Computed values

VCu3P2 (P42/mcm) by r²SCAN+rVV10 → average volume per atom 13.7 Å³ per atom